crystal	space group	case	method	remark	result
the reaction CH3CH2CH3* → CH3CHCH3* + H* on Si-terminated NiSi2(111)	-	-	harmonic transition-state theory on RPBE//rev-vdW-DF2	the reactant is unbound in this method, so this means little	log10 k_fwd (s⁻¹) at 200 °C -5.6; log10 k_fwd (s⁻¹) at 300 °C -2.5; log10 k_fwd (s⁻¹) at 400 °C -0.4
Si(111) with one F on each top Si atom	-	etch step (*Si)SiF3 + F2(g) → *SiF + SiF4(g) (F2 breaking the last Si-Si back bond; once the site has reacted with 2 F2), surface unit cell of 1.15 nm²	HSE06-D3(BJ)//r²SCAN+rVV10	not checked against measurements; an adsorbed atom starts beneath the surface; other bonds change too; the product probably lies well above its usual form	energy change of reaction, separated reactants to products after desorption -6.80 eV
α-quartz SiO2	-	Sc atom occupying a Si lattice site, charge +1, spin 1, about C1 symmetry, nucleus: O with 1 Si at 1.67 Å and 1 Sc at 2.18 Å, 2.9 Å from the atom with the most spin	HSE06	a lower, rearranged state exists	isotropic ¹⁷O hyperfine constant A_iso -24.7 MHz; ¹⁷O dipolar hyperfine coupling T (A∥ = a_iso + 2T) -63.8 MHz; oxygen-17 quadrupole coupling constant (QCC) -14.0 MHz; nuclear quadrupole coupling asymmetry η 0.55; integrated spin magnetization in the atom's Voronoi volume 0.843 electrons; s-projected spin magnetization within the atom's PAW sphere 0.012 electrons
cleavage of the Zr–O bond of the zirconium silicate cluster model Zr(OH)3-OSi(OH)3 by OH⁻ in water	-	1 M etchant, +3 explicit H2O, hydrolytic cleavage	ωB97M-V/C-PCM//B3LYP-D4	this method missed its lab check; the metal has fewer neighbors than in many solids, so may react far more easily than its film; the metal may hold too few waters; ωB97M-V's barriers on metals are below measured ones; forms with a further bridge, which can be much lower, were left out	ΔG‡ at 25 °C (maximum rise in G from the reactants or any prior minimum) 54.9 kJ/mol; log10 of the reaction rate per bond in 1/s from the Eyring equation at 25 °C with 1 M etchant 3.2
gas-phase dissociation Ti(C5Me5)(OMe)2 → Ti(OMe)2 + C5Me5	-	-	ωB97M-V//ωB97X-D3(BJ)	not checked against measurements	dissociation energy at 0 K 3.89 eV
gaseous dicarbonyl(cyclopentadienyl)(ethyl)ruthenium (RuCpEt(CO)2)	-	C atom (bonded to H, 2 C and Ru; one of 5 alike), free gas-phase molecule	RPBE ΔSCF on r²SCAN+rVV10 geometries	its lab check passed, but lacked some of these elements	vacuum-referenced C 1s core-level binding energy calibrated against one experimental peak 290.67 eV; E_B(C 1s) − E_B(C 1s of C bonded to 4 H in gas-phase CH4) -0.17 eV
amorphous InGaZnO4 with 6.9 OH per nm²	-	surface Ga atom (bonded to 5 O; 4.4 Å below the adsorbate-free surface's top heavy atom) beside intact adsorbed Si2Cl6, coverage 0.86 per nm²	HSE06 ΔSCF on r²SCAN+rVV10 geometries	its lab check passed, but had no case like this; one small patch, and a learned potential made the glass; the surface is metastable, as it has a lower form; its calibration, in a metal, may not carry over; at best metastable, as a reacted form is lower; a bond of the surface opens	Ga 2p3/2 core ionization energy (relative to the vacuum level of the surface with no adsorbate, calibrated using one experimental peak) 1121.81 eV
HfZrO4	Pc, #7	oxygen divacancy (Va_{O}–Va_{O}), polar orthorhombic phase, Hf and Zr in alternate (001) planes, charge -1, spin 1/2, on the O site with 2 Hf and 2 Zr at a mean 2.19 Å and the O site with 2 Hf and 2 Zr at a mean 2.19 Å, about C1 symmetry, nucleus: Zr with 6 O at 2.07 to 2.24 Å, 3.4 Å from the atom with the most spin	HSE06	hardly checked against measurements for such a metal; this charge is never the stable one; much of the isotropic part may be the PAW potential's error; the isotropic part is numerically unsure by about 3 MHz; the orbital term is left out, and may be large; the isotropic part lacks core polarization	⁹¹Zr principal hyperfine coupling constant of smallest magnitude 9.97 MHz; intermediate-magnitude principal value of the ⁹¹Zr hyperfine tensor 14.7 MHz; ⁹¹Zr hyperfine interaction tensor eigenvalue of greatest magnitude 19.2 MHz